Calculated properties

trigonal VNbI6 (P-31m, trigonal), Li_i^{×}, 24-atom cell by HISS => net spin moment of the cell 11 μB, largest spin moment on one atom 2.685 μB
MnMg2Cl6, O_Cl (next to 1 Mg and 2 Mn) in a sheet, 1 in 18 by TASK => net spin moment of the cell 14 μB, largest spin moment on one atom 4.628 μB
tetragonal Al2MgO4 (I4_1/amd, tetragonal), W_Mg, 1 in 4 by mTASK => net spin moment of the cell 4 μB, largest spin moment on one atom 2.973 μB
rhombohedral Zn4BeS3Te2 (R3m, rhombohedral), Ag_Zn (site 3 of 4), 25% Ag by mTASK (remark: doubtful) => net spin moment of the cell 0.391 μB, largest spin moment on one atom 0.228 μB
FrRb2Ag3Sb2 (R-3m), neutral Sb-on-Ag antisite, 32-atom cell by rVV10 (remark: doubtful: the moment doesn't fit the electron count, so bands are partly filled on this k-mesh) => net spin moment of the cell 0.866 μB, largest spin moment on one atom 0.148 μB
rhombohedral Pb2ScLiO6 (R3, rhombohedral), In_Pb (site 1 of 2), 12.5% In by DFT (PBEsol) => net spin moment of the cell 1 μB, largest spin moment on one atom 0.110 μB
orthorhombic SeS (P2_12_12_1, orthorhombic), Sb_Se (site 2 of 2), 1 in 16 by DFT-LDA => net spin moment of the cell 1 μB, largest spin moment on one atom 0.642 μB
YSc4AlN6 (Pm), neutral Sc vacancy (site 2 of 4), 24-atom cell by PBEsol+SOC (remark: doubtful: the moment doesn't fit the electron count, so bands are partly filled on this k-mesh) => net spin moment of the cell 0.665 μB, largest spin moment on one atom 0.127 μB, largest orbital moment on one atom, in size 0.001 μB
hexagonal Co12Sc2P7 (P-6, hexagonal), Co_Sc^{×} (12-fold site), 42-atom cell by HSE06 hybrid DFT (remark: doubtful: the cells may be in different spin or electronic states, so their differences needn't come from the stated change) => net spin moment of the cell 16 μB, largest spin moment on one atom 2.023 μB
monoclinic Cs4HCl2Br (P2/m, monoclinic), V_Cs^{×} (next to 1 Br, 3 Cl and 2 H), 32-atom cell by DFT (PBEsol) => net spin moment of the cell 1 μB, largest spin moment on one atom 0.269 μB
rhombohedral GaS (R-3m, rhombohedral), Cr_S, 7.14% Cr by DFT-LDA => net spin moment of the cell 4 μB, largest spin moment on one atom 3.805 μB
hexagonal ZnBaCO3F2 (P6_3/m, hexagonal), B_C, 25% B by r²SCAN+D3(BJ) => net spin moment of the cell 1 μB, largest spin moment on one atom 0.202 μB
NbVO5 (Pnma), C substituting for O (site 3 of 4), 1 in 20 by r2SCAN meta-GGA => net spin moment of the cell 2 μB, largest spin moment on one atom 0.898 μB
rhombohedral Zn4RbP3 (R-3m, rhombohedral), C_P (4-fold site), 1 in 12 by DD-r²SCANH (remark: doubtful) => net spin moment of the cell 0.000 μB, largest spin moment on one atom 0.000 μB
beta-TiAl2O5 (Cmcm, orthorhombic), Cr_Al, 8.33% Cr by r2SCAN meta-GGA => net spin moment of the cell 3 μB, largest spin moment on one atom 2.470 μB
rhombohedral Ti3La4O12 (R-3, rhombohedral), Ag_Ti (site 2 of 2), 1 in 6 by r2SCAN meta-GGA => net spin moment of the cell 1 μB, largest spin moment on one atom 0.432 μB
rhombohedral ordered In0.2Al0.8As0.4Sb0.6 (R3m, rhombohedral), S_As (site 1 of 2), 12.5% S by r²SCAN+rVV10 (remark: doubtful: the moment doesn't fit the electron count, so bands are partly filled on this k-mesh) => net spin moment of the cell 0.557 μB, largest spin moment on one atom 0.060 μB
LiFePO4 (Cmcm), neutral Fe vacancy, 28-atom cell by vdW-DF-C09 => net spin moment of the cell 14 μB, largest spin moment on one atom 3.999 μB
YSc3Al4N8 (Cm), neutral Al vacancy (site 4 of 4), 48-atom cell by r2SCAN meta-GGA (remark: doubtful: the moment doesn't fit the electron count, so bands are partly filled on this k-mesh) => net spin moment of the cell 2.122 μB, largest spin moment on one atom 0.455 μB
stannite-type SnCdCu2Se4, Ni_Sn, 1 in 4 by r2SCAN meta-GGA => net spin moment of the cell 2.002 μB, largest spin moment on one atom 1.218 μB
rhombohedral Y2MgGeO6 (R-3, rhombohedral), V_Mg^{×}, 40-atom cell by SOGGA => net spin moment of the cell 2 μB, largest spin moment on one atom 0.152 μB
tetragonal TaTiAlO6 (P4_2nm, tetragonal), Ta_Al^{×}, 36-atom cell by PBEsol+SOC => net spin moment of the cell 0.000 μB, largest spin moment on one atom 0.001 μB
cubic LuLiRb2Cl6 (Fm-3m, cubic), O_Cl, 1 in 24 by DFT (PBEsol) => net spin moment of the cell 1 μB, largest spin moment on one atom 0.717 μB
cubic Co4B6O13 (I-43m, cubic), Cu_i^{×}, 46-atom cell by r2SCAN meta-GGA (remark: not the ground state) => net spin moment of the cell 23 μB, largest spin moment on one atom 2.562 μB
thortveitite-type Sc2Ge2O7, Ni_Ge, 1 in 8 by r²SCAN+rVV10 => net spin moment of the cell 4 μB, largest spin moment on one atom 2.081 μB
tetragonal ScGeTaO6 (P4_2nm, tetragonal), Pb_Sc, 1 in 4 by TM (remark: doubtful) => net spin moment of the cell 0.498 μB, largest spin moment on one atom 0.154 μB
monoclinic VKS2O8 (C2/m, monoclinic), neutral vanadium interstitial, 36-atom cell by LDA+U => net spin moment of the cell 11 μB, largest spin moment on one atom 2.761 μB
Ca2Al2O5 (Ima2), Se substituting for Al (4-fold site), 1 in 8 by AM05 => net spin moment of the cell 0.999 μB, largest spin moment on one atom 0.361 μB
triclinic TaLiO3 (P-1, triclinic), F_O (site 2 of 3), 1 in 18 by r²SCAN+D3(BJ)-ATM => net spin moment of the cell 1 μB, largest spin moment on one atom 0.210 μB
monoclinic Y2O3 (C2/m, monoclinic), H_O (site 5 of 5), 1 in 18 by DFT (PBEsol) => net spin moment of the cell 1 μB, largest spin moment on one atom 0.039 μB
K2NaGaI4 (P2/m), Se substituting for I (next to 2 Ga, 3 K and 1 Na), 6.25% Se by r2SCAN meta-GGA => net spin moment of the cell 1 μB
orthorhombic Tl3NaBr4 (Cmmm, orthorhombic), Te_Br (next to 2 Na and 4 Tl), 25% Te by DSH (remark: doubtful) => net spin moment of the cell 0.167 μB, largest spin moment on one atom 0.090 μB